| crystal | space group | system | experimental value | method | remark | result |
|---|---|---|---|---|---|---|
| willemite-II Si3N4 | I-43d | neutral Si vacancy, 28-atom cell | undoped Si3N4 (amorphous): band gap 5.0 eV (298 K) | DFT (PBEsol) | - | calculated largest eigenvalue gap in the neighborhood of the Fermi level 3.302 eV; calculated ε(lowest unoccupied) − ε(highest occupied) 0.000 eV |
| Cs2P3 | Fmmm | Sr(Cs) (10-fold site), 25% Sr doping | - | PBE0 | doubtful: the moment doesn't fit the electron count, so bands are partly filled on this k-mesh | calculated largest eigenvalue gap in the neighborhood of the Fermi level 0.539 eV; calculated ε(lowest unoccupied) − ε(highest occupied) 0.000 eV; total spin moment ms of the cell 0.750 Bohr magnetons; largest on-site spin moment 0.063 Bohr magnetons |